Computed values

Calculations on amorphous Ti37Al27C36 (without spin, neighbours within 0.45 Å of the summed covalent radii) with DFT-r2SCAN (remark: a learned potential made the glass) yield a mean number of Al neighbors around Ti of 3.52, a mean number of C neighbors around Ti of 4.58 and an average Ti-Ti CN of 7.28. Calculations on BN in F-43m with HSE06 (partly with r2SCAN force constants) yield an upper frequency limit of the phonon spectrum of 39.5 THz, a speed of sound of the slow TA branch averaged over all directions of 10.5 km/s, a fast S-wave velocity VS1 averaged over propagation directions of 11.4 km/s and an orientation-averaged P-wave velocity VP of 16.6 km/s. Calculations on the gas-phase dissociative ionization e⁻ + ZnEt(iPr) → Zn(iPr)⁺ + C2H5 + 2 e⁻ with r2SCAN-D4//ωB97X-D3(BJ) (remark: not checked against measurements) yield a reaction threshold energy from thermochemistry at 0 K of 9.30 eV. Calculations on the reaction Sb(CH3)3(g) → Sb(CH3)2* + CH3* (dissociative adsorption) at two bonded surface atoms (bare Ge and bare Ge) on otherwise H-terminated Ge(110) (1.36 nm² cell) with r2SCAN+rVV10 yield a d(Sb–Ge) at the TS (bond formed) of 3.12 Å, a d(C–Ge) at the TS (bond formed) of 2.19 Å, a R(Sb-C) in the transition-state geometry, bond broken of 2.58 Å and a lower bound on the TS imaginary frequency of 153 1/cm. Calculations on the Mo(111) surface reaction step N(CH₃)₂(s) + N₂H₄(s) → HN(CH₃)₂(s) + NH₂NH(s), with (s) denoting an adsorbed surface species with r2SCAN+rVV10//rev-vdW-DF2 (remark: the same calculation in rev-vdW-DF2 missed its lab check) yield an ETS − EIS, with the reactants adsorbed separately as the initial state of 0.41 eV. With rev-vdW-DF2//r2SCAN+rVV10, we obtain for the reaction MoCp2H2 → MoH(C5H5)2* + H* (MoCp2H2 = bis(cyclopentadienyl)dihydridomolybdenum) at a full inhibitor layer of (dimethylamino)trimethylsilane (bound by SiMe3(NMe2) → SiC5H14N* + ½ H2; 2.0 per nm²) on W(110) (clean surface) (1.48 nm² cell) (remark: not checked against measurements; the inhibitors move aside, over an unknown barrier; the top may be a constrained point on the way into the layer) an apparent activation energy relative to the separated reactants of 0.51 eV and a transition-state energy difference between the inhibited and uninhibited surfaces (inhibited − uninhibited, each at its best site) of 4.98 eV. Calculations on a neutral Rh atom interacting with a neutral Re atom in vacuum (lowest electronic state found, relative to the separate atoms) with scalar-relativistic Hartree-Fock (remark: not checked against measurements; lacks spin-orbit coupling, which matters here) yield an interaction energy ΔE_int at 1.8 Å of 7.000 eV, an interaction energy ΔE_int at 2 Å of 3.466 eV and an interaction energy ΔE_int at 2.2 Å of 1.669 eV. With scalar-relativistic PBE0, we obtain for a neutral Co atom interacting with a neutral Ru atom in vacuum (lowest electronic state found, relative to the separate atoms) (remark: not checked against measurements) an interaction energy ΔE_int at 1.3 Å of 20.85 eV, an interaction energy ΔE_int at 1.4 Å of 11.78 eV, an interaction energy ΔE_int at 1.5 Å of 6.493 eV, an interaction energy ΔE_int at 1.6 Å of 3.237 eV, an interaction energy ΔE_int at 1.8 Å of -0.374 eV and an interaction energy ΔE_int at 2 Å of -1.560 eV.